Crystal  Case  Theory  Remark  Result
diamond cubic silicon  zinc interstitial defect (Zn_i), in the lowest form on its migration path  GGA-PBEsol  the same calculation in r2SCAN missed its lab check  relaxation volume (charge +2, Fermi level at the valence band top) 10.6 Å³; relaxation volume (charge +2, Fermi level at the conduction band bottom) 4.6 Å³
the gas-phase reaction MoCl4(NH2) → MoCl4 + NH2  -  a collision-limit estimate on CCSD(T)//PBE0-D3(BJ)  not checked against measurements  log10 of an upper bound on the high-pressure rate constant in s⁻¹ (200 °C) -5.7; log10 of an upper bound on the high-pressure rate constant in s⁻¹ (300 °C) -1.6; log10 of an upper bound on the high-pressure rate constant in s⁻¹ (400 °C) 1.3
Ru(0001) with a quarter monolayer of atomic oxygen adsorbed at hcp hollows in a (2×2) arrangement  C atom (bonded to H, 2 C and Ru; C-C 1.41 Å, C-Ru 2.25 Å; one of 6 alike) of intact adsorbed (benzene)(1,3-cyclohexadiene)ruthenium, coverage 0.99 per nm²  r2SCAN+rVV10  -  bond length C-H 1.08 Å; height above the adsorbate-free surface's top heavy atom 3.9 Å
CN-covered Al-terminated Al3Ti(110)  1.4 nm² cell  rev-vdW-DF2  not checked against measurements; the surface itself rearranges  mean formation energy per adsorbate (2.9 per nm², against CH4(g), NH3(g) and H2(g)) 1.81 eV; mean formation energy per adsorbate (4.3 per nm², against CH4(g), NH3(g) and H2(g)) 1.82 eV
oxygen vacancy (V_O) close to the interface between amorphous Al2O3 and amorphous InGa3Zn2O8  5.0 Å into the amorphous InGa3Zn2O8 from interface 1, at a site bonded to 2 Ga + 2 Zn  r²SCAN  one site in one model; shallow levels aren't counted; includes a wider rearrangement of the stack; a lower structure may be missing  stable charge with the Fermi level at the VBM of amorphous InGa3Zn2O8 2 e; stable charge with the Fermi level at the CBM of amorphous InGa3Zn2O8 0.00 e
amorphous InGaZnO4 of low density (5.53 g/cm³)  O atom (bonded to 1 In and 2 Ga at 1.87 to 2.20 Å), defect-free, quenched sample 6  HSE06 on r2SCAN geometries  such values missed their lab check; a learned potential made the glass  quadrupole coupling C_Q of ¹⁷O 6.27 MHz
Rh(C2H4)2 adsorbed on Rh(111)  -  rev-vdW-DF2  this method missed its lab check  formation energy (against Rh(s), CH4(g) and H2(g)) 3.50 eV
O-vacancy defect in a-In-Ga-Zn-O of metal composition In:Ga:Zn = 2:3:1 (atomic)  -  DD-PBE0 + transition-state theory with r2SCAN prefactors  a learned potential made the glass; not checked against measurements  standard deviation over samples of the activation energy of the defect's diffusivity (charge +2, 100 to 400 °C) 0.30 eV
amorphous Si3N4 with F and NH surface densities of 4.3 and 4.3 nm⁻², respectively  tricarbonyl(trimethylenemethane)ruthenium adsorbed, 1.16 nm² cell  r2SCAN+rVV10  not checked against measurements; one patch of a glass that a learned potential made; the slab has a lower form  molecular adsorption energy (negative if bound) -0.68 eV
w-aluminum nitride  nitrogen-site silicon (Si_N), net spin 0 μB at charge +5 and 1 μB at charge +4, in a metastable form at charge +4  r²SCAN  the same atoms are lower as another defect; it has rearranged away from the named sites; one charge is never the lowest (negative U); an unsure charge correction; such energies were too low in their lab check  vertical emission energy if radiative (electron capture at charge +5) 2.11 eV; vertical photoionization energy (hole release from charge +5) 2.80 eV
wurtzite-structure AlN containing 8.33 at.% strontium and 8.33 at.% tin relative to total cations  stress-free, one quasi-random Al40Sr4Sn4N48 cell  r2SCAN+rVV10  -  effective coordination number of Al 3.9; mean bond length of Al 1.905 Å; effective coordination number of Sr 4.1; mean bond length of Sr 2.361 Å; effective coordination number of Sn 4.1; mean bond length of Sn 2.067 Å
hydroxylated (101) face of α-cristobalite SiO2 with 4.9 OH nm⁻² present as single silanols  band of the O-H stretch of weakly hydrogen-bonded OH bonded to Si (the lower in wavenumber of 2 such; one mode per cell) at the reacting site before the step Hf-O-H* + ZrCl4 → Hf-O-ZrCl3* + HCl (earlier: HfCl4 binds at O-H and loses Cl as HCl, then H2O replaces the grafted group's Cl with OH, releasing HCl (three times)), 1.6 nm² cell  r2SCAN+rVV10  such values missed their lab check in r2SCAN+rVV10; rough for a hydrogen-bonded group  anharmonic wavenumber (Morse estimate) 3484 cm-1
gas-phase dissociation SiMe3F → SiMe2F + CH3  -  ωB97M-V//ωB97X-D3(BJ)  not checked against measurements  bond dissociation energy at 0 K 4.13 eV
gas-phase Bi-atom loss from the Bi(NH2)⁺ cation to form NH2⁺  -  ωB97M-V//ωB97X-D3(BJ)  not checked against measurements  dissociation energy at 0 K 5.85 eV
amorphous indium gallium zinc oxide with an atomic ratio of In:Ga:Zn = 1:3:6  O atom (neighbours Ga at 1.85 Å (which has 4 O), Ga at 1.85 Å (3 O), In at 2.19 Å (4 O); 2.29 Å from the defect) at an O vacancy holding one H (charge 0; as H on metal; the missing O was bonded to 2 In, 1 Ga and 1 Zn; nearest metals In at 1.9 Å, Zn at 2.0 Å, Ga at 2.6 Å, In at 2.6 Å and Zn at 3.0 Å)  HSE06 on r2SCAN geometries  a learned potential made the glass; this form is never the stable one in HSE06  net s spin on the atom (in its PAW sphere) 0.005 electrons; net p spin on the atom (in its PAW sphere) 0.043 electrons
asymmetric 48.9° grain boundary (1 -4 0)/(-10 -2 7) (Σ51) in bcc W  -  GGA-PBEsol  not checked against measurements  grain boundary energy 2.8 J/m²
GaN(0001) with 75% NH2 and 25% NH3 on the top-layer Ga sites  surface N atom (bonded to 2 H and Ga; accepting 2 H bonds from N, donating 2 H bonds to N; level with the surface's top heavy atom; one of 9 alike)  r2SCAN on r2SCAN+rVV10 geometries  the slab has an unscreened polarization field  Bader charge of N (ground state) -1.38 e; Bader charge of N (with the core hole, counting its charge) -1.28 e; range of the initial-state N 1s shifts over the like atoms (highest less lowest) 0.36 eV
amorphous GaZnO_x (Ga/Zn = 1/2)  Ga atom (bonded to 4 O; 2.96 Å from the defect) at an O vacancy holding two H (charge 0; as two H on metals; the missing O was bonded to 1 Ga and 3 Zn; nearest metals Zn at 1.6 Å, Ga at 1.9 Å, Zn at 1.9 Å, Zn at 3.0 Å and Zn at 3.2 Å)  r²SCAN  not checked against measurements; a learned potential made the glass; with the core hole its sign may differ  initial-state Ga 1s binding-energy shift (relative to its element's mean in the defect-free film) 0.12 eV; initial-state Ga 1s binding-energy shift (relative to the same atom without the defect) -0.28 eV
CH3C(CH)O adsorbed on Cu(111)  -  rev-vdW-DF2  this method missed its lab check  formation energy (against CH4(g), H2O(g) and H2(g)) 3.50 eV
amorphous phase of GeS2  one H2 molecule, at one cell's lowest site, centred 3.38 Å from the nearest atom of the undisturbed glass, closest contact H to S 3.24 Å  PBE0-D3(BJ) on r2SCAN+rVV10 geometries  not checked against measurements; a learned potential made the glass  solution energy (from the free gas, negative if bound) -0.13 eV
P + Hf system (two neutral atoms in free space)  lowest electronic state found, spin-unrestricted  scalar-relativistic CCSD(T)  less sure, as one determinant describes the pair poorly; unlike r2SCAN's  net number of unpaired spins (1.2 Å apart) 1
amorphous Al2O3 surface with an OH density of 7.2 nm⁻²  reaction O-H* + HfCpCl3 → O-Hf(C5H5)Cl2* + HCl (HfCpCl3 = trichloro(cyclopentadienyl)hafnium), 1.11 nm² cell, gas at 10 Pa  transition-state theory on ωB97M-V//r2SCAN+rVV10  r2SCAN+rVV10 missed its lab check on sticking probabilities; a higher saddle may lie on the way; a lower path may exist; includes a surface proton's move; one patch of a glass that a learned potential made; other bonds change too; the slab has a lower form; with estimated vibrations  log10 of the net rate per site in s⁻¹, ignoring competing reactions (150 °C) 1.2; log10 of the net rate per site in s⁻¹, ignoring competing reactions (250 °C) 3.4; log10 of the net rate per site in s⁻¹, ignoring competing reactions (350 °C) 4.0; log10 of the net rate per site in s⁻¹, ignoring competing reactions (450 °C) 3.9
m-HfO2 (001) slab in vacuum (P21/c, 6 cation layers)  with 1 × (O replaced by NH) on each face per 26 Å² cell  HSE06 on r2SCAN+rVV10 geometries  not checked against measurements; sensitive to the arrangement of H; the k-mesh can miss a band edge  electron affinity (from the bulk band edge, mean of both faces) 1.81 eV
reaction N2H4* + F* → NH2NH* + HF* on Mo(110) precovered with 7.1 F per nm²  1.12 nm² cell  optB88-vdW//rev-vdW-DF2  not checked against measurements; the layer rearranges into a higher form than its reference, and a lower one may exist; an adsorbed state may be short-lived  reaction energy (each species adsorbed separately) 0.55 eV